Calculated properties

AgAsO4 (space group #15) / DFT-r2SCAN / mean electron effective mass 4.30 m_e
C12H20CoN6O8S2 (space group C2/m) / r2SCAN+rVV10 / mean electron effective mass 4.80 m_e
Hg2Br3F (space group #12) / r2SCAN+rVV10 / mean electron effective mass 0.42 m_e
Ba3CaMo2O9 (space group C2) / r2SCAN+U / mean electron effective mass 2.00 m_e